Calculated properties

FeS (No. 194) by SCAN+rVV10 → density of states within about 0.2 eV of the Fermi level 0.662 states/eV per atom
ScTiAl₄ (No. 216), cell parameters taken from ScHfAl₄ by r2SCAN meta-GGA → density of states within about 0.2 eV of the Fermi level 0.470 states/eV per atom
V₃N (No. 182), cell parameters taken from Fe₃N by PBEsol+SOC → density of states within about 0.2 eV of the Fermi level 1.123 states/eV per atom
Ga₅N₃Sb₂ (No. 160) by AM05 → density of states within about 0.2 eV of the Fermi level 0.234 states/eV per atom
Rh2PdAl (I4/mmm), on the lattice of Rh2PdSn by optB88-vdW → density of states within about 0.2 eV of the Fermi level 1.411 states/eV per atom, mean Fermi velocity 2.042 10⁵ m/s
Hf₄Zr (No. 87) by BEEF-vdW → density of states within about 0.2 eV of the Fermi level 1.481 states/eV per atom
Si₃C (No. 44), biaxial ε_∥ = -1.5%, (001) plane by DFT (PBEsol) → density of states within about 0.2 eV of the Fermi level 0.220 states/eV per atom, energy relative to the unstrained cell 4.120 meV/atom, mean in-plane stress, positive in tension -2.861 GPa
Ti₂Mo₂C₃ (No. 12) by SG4 → density of states within about 0.2 eV of the Fermi level 0.365 states/eV per atom
TaRu₃Si₂ (No. 123) by DFT-LDA → density of states within about 0.2 eV of the Fermi level 0.562 states/eV per atom
GaB3N2Sb2 (Imm2) by vdW-DF-cx → density of states within about 0.2 eV of the Fermi level 0.203 states/eV per atom
MgRh₂In (No. 225) by HSE06 hybrid DFT → density of states within about 0.2 eV of the Fermi level 0.262 states/eV per atom, mean Fermi velocity 8.850 10⁵ m/s
Nb2Pd (I4/mcm), -2.4% biaxial strain in the (001) plane by WC → density of states within about 0.2 eV of the Fermi level 1.148 states/eV per atom, energy relative to the unstrained cell 23.90 meV/atom, mean in-plane stress, positive in tension -9.514 GPa
YScRhNi (No. 216) by r2SCAN meta-GGA → density of states within about 0.2 eV of the Fermi level 0.575 states/eV per atom, mean Fermi velocity 5.937 10⁵ m/s, Drude plasma energy (mean over directions) 5.725 eV, resistivity times mean free path, ρλ (mean over directions) 9.607 10⁻¹⁶ Ω m²
RbKO₆ (No. 12) by AM05 → density of states within about 0.2 eV of the Fermi level 1.635 states/eV per atom
ZrZnInAl (No. 47) by WC → density of states within about 0.2 eV of the Fermi level 0.268 states/eV per atom, mean Fermi velocity 7.874 10⁵ m/s
ScAg2Al3 (P6/mmm) by DFT (PBEsol) → density of states within about 0.2 eV of the Fermi level 0.287 states/eV per atom, shear modulus (Hill average) 59.93 GPa, Young's modulus (Hill average) 150.0 GPa, elastic constant C11 173.7 GPa, elastic constant C12 52.87 GPa, elastic constant C13 62.04 GPa
W₃TaRh₂ (No. 42) by DFT-LDA → density of states within about 0.2 eV of the Fermi level 0.969 states/eV per atom
Cu5Si (R32), on the lattice of Cu5Ge by r2SCAN meta-GGA → density of states within about 0.2 eV of the Fermi level 0.285 states/eV per atom
Hf₂MoIn (No. 123) by rSCAN → density of states within about 0.2 eV of the Fermi level 0.508 states/eV per atom, mean Fermi velocity 4.468 10⁵ m/s
TiTaWRh (No. 216) by DFT-LDA (remark: doubtful) → density of states within about 0.2 eV of the Fermi level 0.380 states/eV per atom
YNi₃Cu₂ (No. 191), biaxial ε_∥ = +1.5%, (0001) plane by r2SCAN+rVV10 → density of states within about 0.2 eV of the Fermi level 0.675 states/eV per atom, energy relative to the unstrained cell 5.121 meV/atom, mean in-plane stress, positive in tension 3.944 GPa
BaRh₂Sn (No. 166), -1.5% axial strain in the [0001] direction by TM → density of states within about 0.2 eV of the Fermi level 0.715 states/eV per atom, mean Fermi velocity 4.266 10⁵ m/s
Hf₄ZnSnC₂ (No. 187) by WC → density of states within about 0.2 eV of the Fermi level 0.453 states/eV per atom
Pt₂CuZn₅ (No. 139) by HSE06 hybrid DFT → density of states within about 0.2 eV of the Fermi level 0.235 states/eV per atom
orthorhombic NiSi (No. 62), +2.25% axial strain in the [010] direction by HSE06 hybrid DFT → density of states within about 0.2 eV of the Fermi level 0.175 states/eV per atom, energy relative to the unstrained cell 2.845 meV/atom, uniaxial stress, positive in tension 2.736 GPa
Nb2CrMn (Fm-3m) by DFT-LDA → density of states within about 0.2 eV of the Fermi level 0.797 states/eV per atom, mean Fermi velocity 4.029 10⁵ m/s
Ba₂MnO₂Cl₂ (No. 139), cell parameters taken from Sr₂MnO₂Cl₂ by r2SCAN meta-GGA → density of states within about 0.2 eV of the Fermi level 0.091 states/eV per atom, spin polarisation near the Fermi level -17.82 %, largest spin moment on one atom 4.185 μB
MgCd₂Sb₂ (No. 164) by HSE06 hybrid DFT → density of states within about 0.2 eV of the Fermi level 0.115 states/eV per atom
CoNiB2 (Amm2), at 12 GPa by DFT (PBEsol) → density of states within about 0.2 eV of the Fermi level 0.487 states/eV per atom, mean Fermi velocity 3.441 10⁵ m/s, Drude plasma energy (mean over directions) 5.044 eV, resistivity times mean free path, ρλ (mean over directions) 7.724 10⁻¹⁶ Ω m²
Hf₂NbCN₂ (No. 44) by HSE06 hybrid DFT → density of states within about 0.2 eV of the Fermi level 0.247 states/eV per atom
Ti₅Ru₃ (No. 123) by r2SCAN+rVV10 → density of states within about 0.2 eV of the Fermi level 0.669 states/eV per atom
Mo₆IrCu (No. 200) by AM05+SOC → density of states within about 0.2 eV of the Fermi level 1.026 states/eV per atom